Task: estimate the DFT (r2SCAN) result for hexagonal ScRuSi.
Answer: bulk modulus B 170 GPa

Task: estimate the DFT (r2SCAN) result for Mn2CuGa (I4/mmm).
Answer: shear modulus 47 GPa and modulus of elasticity in tension 122 GPa

Q: What does DFT (r2SCAN) give for Fe₉Si (P4/mmm, tetragonal) (remark: the magnetic order is undecided)?
A: The max. atomic moment is 2.82 μ_B, the volume magnetization μ0M is 2.29 T, the absolute spin polarisation at the Fermi level is 42 % and the energy by which FM order is favored over the best competing order is 0.0 meV per magnetic atom.

Q: What does r2SCAN+U give for Cd2VSbO6 (P21/c) (remark: the magnetic order is undecided)?
A: The net spin moment is 0.20 μB per atom.